First-principles data

Calculations on a Ga atom (bonded to 4 O; 2.49 Å from the defect) at interstitial H (charge +1; as a hydroxyl; nearest metals Ga at 2.4 Å, Ga at 2.5 Å, Ga at 2.5 Å, Ga at 2.7 Å and In at 3.2 Å) in amorphous In-Ga-Zn-O (In:Ga:Zn = 1:3:2) with r²SCAN (remark: such values missed their lab check; a learned potential made the glass) yield a ⁷¹Ga QCC (C_Q) of -17.4 MHz and a quadrupole asymmetry parameter η of 0.72.

Calculations on near-interface oxygen vacancy in a-Al2O3/a-In3GaZn2O8 (mixed In/Zn coordination (3 In, 1 Zn), 2.6 Å inside a-In3GaZn2O8 from interface 1) with HISS (remark: one site in one model; shallow levels aren't counted; the defect moves or rebonds away from this site; a lower structure may be missing) yield a stable charge state q at E_F = E_V (amorphous In3GaZn2O8) of 2 e and a stable charge state with the Fermi level at the conduction band minimum of a-In3GaZn2O8 of 0.00 e.

With ωB97M-V/SMD//B3LYP-D4 with no outer waters, we obtain for C4H4NO2⁻ dissolved in water (singlet; ligand, in any protonation state: succinimidate) a HOMO energy of -9.296 eV, a LUMO level (possibly a diffuse orbital) of 1.234 eV, a solvation free energy (continuum model) of -280.3 kJ/mol and a magnitude of the dipole moment with the center of mass as origin of 8.16 D.

Calculations on an O atom (neighbours Zn at 1.84 Å (which has 4 O), Ga at 1.88 Å (5 O), In at 2.14 Å (6 O); 2.32 Å from the defect) at an O vacancy (charge 0; the missing O was bonded to 1 In, 1 Ga and 2 Zn; nearest metals Ga at 1.6 Å, Zn at 1.9 Å, Zn at 2.5 Å, In at 2.5 Å and Ga at 3.5 Å) in amorphous InGaZnO4 (cooled at 3 K/ps) with r²SCAN (remark: such values missed their lab check; a learned potential made the glass) yield a ¹⁷O QCC (C_Q) of -2.81 MHz and a quadrupole asymmetry parameter η of 0.68.

With ωB97M-V/C-PCM//B3LYP-D4, we obtain for the aqueous cleavage of the Si-Si bond of Si(OH)3-SiH2OH (a cluster model of silicon) by water (3 further explicit waters, in pure water, associative path) (remark: this method missed its lab check; in ωB97M-V/SMD it lies below a neighboring minimum, so is no barrier from that side) a Gibbs free energy of the first transition state (Si-O bond formation and 2 H transfers) relative to the separated reactants at 25 °C of 92.8 kJ/mol and a Gibbs free energy of the second transition state (H transfer) relative to the separated reactants at 25 °C of 90.7 kJ/mol.

With PBEsol, we obtain for t-Hf0.5Zr0.5O2 (space group P42/nmc) with 6.25% Sn on cation sites and 1.56% uncompensated V_O per O site (relaxed lattice parameters and positions (zero stress), one Hf15Zr15Sn2O63 SQS, no configurational averaging) (remark: the same calculation in r2SCAN+rVV10 missed its lab check) a mean static dielectric constant at fixed strain of 55.7, a smallest eigenvalue of the static ε_r tensor at zero strain change of 20.3, an intermediate principal static dielectric constant at constant strain of 59.5 and a highest principal component of the static clamped-strain permittivity of 87.2.

With HSE06 ΔSCF on r2SCAN+rVV10 geometries, we obtain for a C atom (in C4H10AlO4; bonded to H, O and 2 C) of the adsorbed product of the step O-AlMe(OiPr)* + O3 → O-Al(OiPr)(CH2-OOOH)* (earlier: AlMe2(OiPr) monomer binds at O-H and loses Me as CH4) on (101) surface of α-cristobalite SiO2 with a single-silanol density of 4.9 nm⁻² (coverage = 0.61/nm2) (remark: its lab check passed, but had no case like this; the product may have lower forms) a C 1s core-electron binding energy (CEBE) from the adsorbate-free substrate's vacuum level on a scale anchored to one measured line of 291.93 eV.

With HSE06-D3(BJ)//r2SCAN+rVV10, we obtain for the reaction PH3(g) → PH2* + H* (dissociative adsorption) at the two atoms of one dimer (bare Si and bare Si) on clean Si0.75Ge0.25(001)-(2×1) (2.41 nm² simulation cell) (remark: r2SCAN+rVV10 missed its lab check on barriers; one random arrangement of the alloy) a barrier height referenced to the adsorbed state of 0.95 eV, a ΔE‡ measured from the infinitely separated reactants of -0.57 eV and an energy barrier of the reverse step of 1.79 eV.